Calculated properties

When Au substituting for Zn (site 3 of 5) in CdZn5Se3Te3 (Cm) (1 in 15) is calculated with rSCAN (remark: doubtful: it includes the strain energy of another functional's geometry), the substitution energy is 2.15 eV.
We ran SOGGA11 on Lu replacing La (12-fold site) in Cu3PdLa3 (C2, #5) (substitution level 1/15) (remark: doubtful: it includes the strain energy of another functional's geometry) and found that its substitution energy is -0.22 eV.
When the (1 1 0) surface of InIr2Mg (Fm-3m, #225) (slab thickness = 11.1 Å) is calculated with HSE06 (remark: doubtful), the DOS near E_F (about ±0.2 eV) is 0.270 states/eV per atom.
When a neutral O vacancy defect (4-fold site) in PtSrO3 (Cmcm, #63) (pure-element reservoirs, 30-atom supercell) is calculated with PBEsol (remark: doubtful), the defect formation enthalpy ΔH_f is 2.76 eV.
We ran r²SCAN on Cd substituting for Ag in AgNO3 (P21212) (1 in 8) and found that its substitution energy is -0.19 eV.
When Al4ZnAg3Ba2 (P-4m2, #115) is calculated with r2SCAN+SOC, the DOS near E_F (about ±0.4 eV) is 0.556 states/eV per atom.
We ran PET-OMat-S (machine-learned potential) on PtCuNb16 (Cmmm, #65) and found that its modulus of rigidity (Hill average) is 36.14 GPa, its Hill-averaged Young's modulus is 101.4 GPa, its largest normal-mode wavenumber at the simulation cell's Brillouin-zone center is 220.2 cm-1, its energy relative to the composition-weighted average of Nb8Pt and Nb8Cu in their Fmmm forms is 0.764 meV per atom, its ν (Hill average) is 0.403 and its polycrystalline longitudinal elastic wave velocity v_l is 4.964 km/s.
We ran rev-vdW-DF2 on the (1 1 0) surface of AlZn (P4/mmm, #123) (slab thickness = 11.9 Å) and found that its DOS near E_F (about ±0.2 eV) is 0.375 states/eV per atom.